{"formula": "Si: the Si(001) surface with 1 Br, 1 Cl, 1 Si and 1 H added, structure 4c6431", "xc": "PBEsol", "energy from the start [eV]": 0.59}